Q: What does PET-OMAD-S (machine-learned potential) give for magnesium zinc oxide (Mg5ZnO6) in #115 (at 1.5 GPa)?
A: The volume is 14.3 Å³/atom.

Task: estimate the PET-OMat-S+D3(BJ) (machine-learned potential) result for Zn3Cd2In2S8 in F222 (-1.2% biaxial strain in the (001) plane) (remark: without LO-TO splitting).
Answer: highest zone-center phonon frequency 333 cm-1

Task: estimate the PBEsol result for tetragonal perovskite SrHfO3 (+1.5% biaxial strain in the (110) plane, other dimensions held).
Answer: energy relative to the unstrained cell 7.868 meV/atom and mean in-plane stress, positive in tension 5.995 GPa

Task: estimate the PET-OMAD-S (machine-learned potential) result for Ge3Se4O2 in #1 (+1.2% biaxial strain in the (010) plane).
Answer: energy relative to the unstrained cell 1.264 meV/atom and mean in-plane stress, positive in tension 0.741 GPa

Task: estimate the GFN1-xTB (tight binding) result for SnSiGe2 in Fmm2 (+4.5% biaxial strain in the (010) plane, other dimensions held).
Answer: energy relative to the unstrained cell 45.05 meV/atom and mean in-plane stress, positive in tension 5.386 GPa

Task: estimate the HSE06+D3 result for AuAlSeS in #28.
Answer: volume 24.3 Å³/atom

Q: What does LDA+SOC give for lead bismuth niobium oxide (Pb2BiNbO6) in #123?
A: The calculated band gap is 0.00 eV.

Task: estimate the r2SCAN result for yttrium copper arsenide (YCuAs) in #194.
Answer: formation energy -1.02 eV/atom

Q: What does HSE06 give for Rb2MnCl4Br2 in #139?
A: The density is 3.227 g/cm³, the mean distance to the nearest neighbour is 2.622 Å, the lattice constant a is 7.305 Å, the lattice constant c is 10.17 Å and the mean distance from the Rb site to its 12 nearest neighbours is 3.643 Å.

Task: estimate the r²SCAN+D3(BJ) result for silver scandium tin oxide (AgScSnO4) in #82.
Answer: formation energy -1.89 eV/atom

Task: estimate the optB88-vdW result for Ag2Ni3As in R-3m.
Answer: volume 13.9 Å³/atom

Task: estimate the HSE06 result for scandium telluride (Sc2Te) in #186.
Answer: bulk modulus 60 GPa